Simulation summary

According to r2SCAN+rVV10, CCuF6 in P2_1 has a density of 3.15 g/cm³, an energy above competing phases of 29 meV/atom and a cohesive energy of 4.08 eV/atom.